Calculations on an In atom (bonded to 6 O; 3.24 Å from the defect) at interstitial H (charge +1; as a hydroxyl; nearest metals Zn at 2.5 Å, In at 2.5 Å, In at 2.6 Å, Ga at 2.7 Å and In at 3.1 Å) in amorphous In-Ga-Zn oxide (In:Ga:Zn = 2:1:1) with HSE06 on r²SCAN geometries (remark: such values missed their lab check, which had only other elements; a learned potential made the glass; the sign means little, as η is near 1) yield a ¹¹⁵In NMR quadrupolar coupling parameter C_Q of 111 MHz. Calculations on a parallel heterobilayer of PtSe2 on HfSe2 with AbC BcA stacking (anion positions in capital letters, lowest plane first, strained to remove the lattice mismatch) with optB86b-vdW (remark: not checked against measurements; sensitive to the choice of valence shells) yield a total energy relative to the AbC AbC-stacked bilayer of 29.63 meV per unit cell and an interlayer spacing d (between the facing atomic planes) of 3.118 Å. Calculations on dissociative electron ionisation of an isolated SbH2(NH2) molecule giving neutral SbH(NH2), H⁺ and 2 outgoing electrons with CCSD(T)//ωB97X-D3(BJ) (remark: not checked against measurements) yield a 0 K thermochemical threshold energy of 16.30 eV. With DD-PBE0, we obtain for an O vacancy filled by one H in amorphous In2O3 (mean across sites, E_F at CBM, reservoirs ½O2 and ½H2) (remark: a learned potential made the glass; not checked against measurements) a defect formation energy E^f[X^q] for q = +1 of 2.68 eV. With transition-state theory on r²SCAN+rVV10, we obtain for the reaction O-H* + HfCl4 → O-HfCl3* + HCl at a full inhibitor layer of butanethiol (bound by BuSH + OH* → C4H9S* + H2O; 5.2 per nm²), less one molecule per cell, on amorphous InGaZnO4 with 6.9 OH per nm² (1.16 nm² cell, gas at 10 Pa) (remark: not checked against measurements; from a constrained structure, not a true saddle; one patch of a glass that a learned potential made; the slab has a lower form; the true top may be higher; with estimated vibrations) an Arrhenius activation energy for reaction from the adsorbed state (250 °C) of 0.60 eV, a log10 of the prefactor of the reaction from the adsorbed state in s⁻¹ at 250 °C of 13.1, a log10[k(250 °C)/s⁻¹] for the adsorbed precursor state reacting of 7.3 and a lg of the reactive collision probability at the surface at 250 °C of -2.3. With transition-state theory on r²SCAN+rVV10, we obtain for the etch step (*Si)3Si(NH2) + H2O(g) → (*Si)2Si(NH2)(OH) + *SiH (H2O breaking the Si-Si back bond) on Si(111) surface with each topmost Si atom bonded to one H atom (1.15 nm² supercell) (remark: this method missed its lab check on barriers) a log10 of the elementary-step rate per free surface site in s⁻¹ from the gas at p = 1 Torr and T = 25 °C of -25.4, a log10 of the elementary-step rate per free surface site in s⁻¹ from the gas at p = 1 Torr and T = 250 °C of -13.8, a log10 of the elementary-step rate per free surface site in s⁻¹ from the gas at p = 1 Torr and T = 600 °C of -7.5, a log10 of the rate constant in s⁻¹ for passage from the adsorbed state through the TS at 25 °C of -20.0 and a log10 of the rate constant in s⁻¹ for passage from the adsorbed state through the TS at 250 °C of -6.9. With optB88-vdW//rev-vdW-DF2, we obtain for the RhCl(PF3)2 + H → Rh(PF3)2 + HCl reaction with all species adsorbed on Rh(211) (remark: the same calculation in rev-vdW-DF2 missed its lab check; a bond is so stretched that an adsorbate may be little more than its pieces; freeing the products takes more than this barrier; the barrier may be far too high, as the path may not begin at the reactant's lowest pose; probably too high; only an estimate, as no saddle converged; a reactant or product has no intact minimum) an activation barrier from reactants adsorbed at infinite separation of 1.19 eV. Calculations on the reaction BBr* → B* + Br* on W(110) with rev-vdW-DF2 (remark: this method missed its lab check) yield an activation barrier relative to the adsorbed reactant of 0.20 eV. With DFT (PBEsol), we obtain for wurtzite AlN doped with 37.5% Sc on the cation sites (fully relaxed, single Al30Sc18N48 SQS, single domain) a d33 piezoelectric coefficient of 39.8 pm/V, a d31 piezoelectric coefficient of -14.1 pm/V, a d15 piezoelectric coefficient of -2.4 pm/V and a piezoelectric strain coefficient d33,f of a laterally clamped film, along c of 16.85 pm/V. Calculations on an O atom (bonded to 1 In, 1 Ga and 1 Zn; 1.81 Å from the defect) at interstitial H (charge -1; as a hydroxyl; nearest metals Zn at 2.4 Å, Zn at 2.4 Å, Zn at 2.6 Å, In at 2.9 Å and In at 3.0 Å) in non-crystalline In–Ga–Zn oxide with [In]:[Ga]:[Zn] = 2:1:2 with LAK on r²SCAN geometries (remark: such values missed their lab check; a learned potential made the glass; it may ionize in a larger cell; metals trap two of the electrons, and in HSE06 such forms are almost never as stable as charge +1; includes a lasting rearrangement of the glass) yield a C_Q(¹⁷O) of 3.93 MHz. Calculations on inverse perovskite CInTi3 (r²SCAN geometry) with r²SCAN + Boltzmann transport with a constant mean free path (remark: this method missed its lab check) yield a n_H(295 K) from the magnitude of the mean Hall coefficient of 2.81 ×10²² cm⁻³ and a Hall mobility at 295 K divided by the mean free path in nm of 1.34 cm²/Vs. Calculations on the reaction SiHBr3* → SiBr3* + H* on Si-terminated NbSi2(10-12) with harmonic transition-state theory on optB88-vdW//rev-vdW-DF2 (remark: the same calculation in rev-vdW-DF2 missed its lab check on barriers; no saddle was found on the path) yield a base-10 logarithm of the forward reaction rate constant in s⁻¹ at 200 °C of 12.8, a base-10 logarithm of the forward reaction rate constant in s⁻¹ at 300 °C of 12.9, a base-10 logarithm of the forward reaction rate constant in s⁻¹ at 400 °C of 13.0, a log10 of the reverse reaction rate per site in s⁻¹ at unit coverages and 300 °C of 3.9 and a common logarithm of the reaction probability per molecule striking the surface from the gas at 300 °C of -0.1. Calculations on the gas-phase dissociative electron attachment e⁻ + BMe2(NMe2) → BMe(NMe2) + CH3⁻ with r²SCAN-D4//ωB97X-D3(BJ) (remark: not checked against measurements) yield a 0 K thermochemical threshold energy of 4.10 eV. Calculations on [Zn(NO2)(H2O)4]+ in water (distorted octahedral, singlet, ligand bound by 2 O; ligand, in any protonation state: nitrite) with ωB97M-V/SMD//B3LYP-D4 with no outer waters yield an intrinsic atomic orbital (IAO) charge of the Zn atom of 1.52 e, a net charge on the NO2 ligand from IAO population analysis of -0.80 e, a mean IAO partial charge on the H₂O ligands of 0.07 e and an IAO charge on the most positive H of 0.441 e. Calculations on oxygen substituting for phosphorus (OP) in cubic AlP (q = -1, O relaxed off-site, no electron–phonon scattering, defect density 1e20 cm⁻³) with PBEsol (partly with r²SCAN force constants) + T-matrix and Boltzmann transport (remark: the same calculation in r2SCAN missed its lab check on dopants that give free carriers; the defect's scattering is probably a little low) yield a decrease in the lattice contribution to the thermal conductivity at room temperature of 49 % and a Δ(1/κ) at room temperature of 12 m K/kW. Calculations on atomic O adsorbed on bare monoclinic WO3(001) (coverage 0.92 per nm²) with r²SCAN+rVV10 yield a shortest interfacial O-W bond, adsorbate O to substrate W of 1.89 Å and a shortest bond length between adsorbate O and surface O of 1.44 Å.